r²SCAN, harmonic run on orthorhombic HfPt4Zn3 intermetallic (No. 51) finished: square root of the one-axis MSD of zinc atoms at 298 K calculated with the r²SCAN functional = 0.087 Å
r²SCAN, harmonic run on trigonal zinc tantalum oxide Zn4Ta2O9 (No. 165), element: Zn finished: square root of the one-axis MSD of zinc atoms at 298 K calculated with the r²SCAN functional = 0.088 Å